Q: What does harmonic transition-state theory on RPBE//rev-vdW-DF2 give for PH* → H* + P* on the Si-terminated PtSi(011) surface (b < a < c setting)?
A: The log10 of the forward rate constant in s⁻¹ at 200 °C is 7.4, the log10 of the forward rate constant in s⁻¹ at 300 °C is 8.4, the log10 of the forward rate constant in s⁻¹ at 400 °C is 9.1 and the common logarithm of the rate constant of the back reaction in s⁻¹ per site, at 300 °C and unit coverages is 6.6.

Q: What does transition-state theory on HSE06-D3(BJ)//r2SCAN+rVV10 give for the reaction H* + H* → H2(g) (recombinative desorption) with one atom from each of two neighbouring top atoms that aren't dimerised (GeH-H and SnH-H) on Ge(001)-(2×1):H (surface supercell of 2.56 nm²) (remark: r2SCAN+rVV10 missed its lab check on barriers; a lower path may exist)?
A: The log10 k (k in s⁻¹) at 300 °C is -0.7, the log10 k (k in s⁻¹) at 400 °C is 1.5 and the log10 k (k in s⁻¹) at 500 °C is 3.2.

Q: What does rev-vdW-DF2 on r2SCAN+rVV10 geometries give for one Au atom on a perfect InSe monolayer without a substrate (remark: not checked against measurements; may not be converged)?
A: The Eb for penetration through the sheet, from the most stable site is 1.43 eV.

Q: What does CCSD(T)//ωB97X-D3(BJ) give for ReH2 → ReH + H (gas phase) (remark: not checked against measurements; a ground state's spin is unsure)?
A: The bond dissociation energy (BDE) at 0 K is 2.60 eV.

Q: What does r2SCAN+rVV10 give for a free-standing (111) film of 5 cation layers cut from polar orthorhombic (Pca21) ZrO2 (polar axis c, with 1 × (F⁻ added on the positive face and O replaced by F on the negative face) per 46 Å² cell) (remark: not checked against measurements)?
A: The polar displacement in the middle of the film as a fraction of the bulk value, along the bulk displacement direction is 102 %, the magnitude of the in-plane cation–anion polar displacement at the film center is 0.234 Å and the u_cation − u_anion at the slab center, projected on the normal pointing to the positive face is 0.181 Å.

Task: estimate the r2SCAN + Landauer transport result for Ag at the Σ11 (113) symmetric tilt boundary about [1-10] in fcc Cu (substituted for Cu, areal solute concentration 3.14 atoms/nm²) (remark: this method missed its lab check on pure metals' clean boundaries; may not be converged).
Answer: change in specific resistance relative to the clean grain boundary 0.0123 fΩ m², specific resistance (resistance × area) 0.0773 fΩ m², R̄ 8.06 % and area-normalised Landauer conductance, G/A 1.043 ×10¹⁵ S/m²

Task: estimate the ωB97M-V/SMD//B3LYP-D4 result for the reaction of HF with Ga(OH)2(H2O)–PH2 (model compound for GaP) that cleaves the Ga–P linkage in aqueous solution (4 additional explicit water molecules, 1 M etchant, pathway in which the metal first binds the incoming group) (remark: this method missed its lab check; includes the metal's uptake of water; the metal may hold too few waters).
Answer: Gibbs energy change ΔG for forming the prereaction complex from the separated reactants at 25 °C -12.1 kJ/mol, Gibbs free energy change from the isolated reactants to the first transition state, which involves hydrogen transfer, at 25 °C 42.3 kJ/mol, Gibbs energy of the first intermediate relative to the separated reactants (with the bond whole and no new group other than water on the metal, 25 °C) 24.3 kJ/mol, Gibbs free energy of TS2 (Ga–F bond formation) relative to the separated reactants at 25 °C 37.8 kJ/mol, Gibbs energy of the 2nd intermediate with respect to the infinitely separated reactants at 25 °C (bond retained, new group other than water coordinated to the metal) -17.4 kJ/mol and ΔG of the product complex vs. separated reactants (25 °C) -33.8 kJ/mol

Q: What does HSE06 give for interstitial H in amorphous In-Ga-Zn oxide (In:Ga:Zn = 2:2:1) (mean over 3 sites with 1 Ga around the site) (remark: a learned potential made the glass; not checked against measurements; in r2SCAN it would probably ionise first at some sites)?
A: The lowest elementary-step migration energy of metal-bound H to another metal, charge -1 is 0.74 eV.

Q: What does ωB97X-D3(BJ) give for gaseous Ru(CO)4(NH3)⁺ (doublet, cation of: amminetetracarbonylruthenium)?
A: The max. bond angle C-Ru-N is 169 °.

Task: estimate the RPBE on r2SCAN geometries result for interstitial Mg in amorphous Ti37Al27C36 (relaxed from the largest voids, site-averaged) (remark: the same calculation in r2SCAN missed its lab check; a learned potential made the glass; single hops understate the barrier to diffusion).
Answer: activation energy of the lowest-barrier elementary jump 1.11 eV and solution energy at the transition state of the lowest-barrier hop (bulk Mg reference) 1.82 eV

Q: What does r2SCAN+rVV10 give for charge-compensated Er-doped tetragonal Hf0.5Zr0.5O2 (P42/nmc) with Er on 18.8% of cation sites and vacancies on 4.69% of O sites (zero stress, one Hf13Zr13Er6O61 special quasirandom structure (SQS)) (remark: not checked against measurements; the tetragonal cell is distorted, and is tetragonal only on average; nearer to cubic than to tetragonal)?
A: The orientationally averaged ε∞ is 4.74.

Q: What does RPBE on rescaled rev-vdW-DF2 geometries give for Rh(111) with one Rh atom 2.2 Å below the surface replaced by As (remark: the same calculation in rev-vdW-DF2 missed its lab check on pure metals)?
A: The ΔE for host + AsH3(g) → host with As in place of one Rh + 3/2 H2(g) + Rh(s) is -0.53 eV and the E_seg (vs. equivalent site 4.3 Å deep, negative when this site is preferred) is -0.20 eV.

Q: What does scalar-relativistic MP2 give for an isolated pair of neutral Y and Tc atoms (lowest electronic state found, head-on collision, by centre-of-mass energy) (remark: not checked against measurements)?
A: The closest-approach distance at 100 eV is 1.119 Å, the closest-approach distance at 300 eV is 0.903 Å and the closest-approach distance at 3000 eV is 0.4702 Å.

Task: estimate the rev-vdW-DF2 result for MoO3 adsorbed on the Mo(110) surface (remark: this method missed its lab check; some starts fell apart, so it may be short-lived).
Answer: adsorption energy E_ads (negative = bound) -6.17 eV and formation energy, ΔE_form, using solid Mo, H2O gas and H2 gas as references -3.11 eV

Task: estimate the r2SCAN+rVV10 result for a surface O atom (bonded to Si, and to Hf of the adsorbate; 0.6 Å below the adsorbate-free surface's top heavy atom; one of 2 alike) beside the adsorbed product of the step O-H* + O-Hf(NEt2)3* → (O)2Hf(NEt2)2* + HNEt2 (earlier: Hf(NEt2)4 binds at O-H and loses NEt2 as HNEt2) on amorphous SiO2 with 4.1 OH per nm² (coverage 0.69 per nm²) (remark: one small patch, and a learned potential made the glass; the surface is metastable, as it has a lower form; the product may have lower forms).
Answer: O-Si bond distance 1.59 Å and O–Hf bond length to the adsorbate 1.98 Å

Q: What does optB88-vdW//rev-vdW-DF2 give for CHCHCCHCH adsorbed on the Ni(111) surface (remark: the same calculation in rev-vdW-DF2 missed its lab check)?
A: The energy of formation from CH4(g) and H2(g) is 5.16 eV.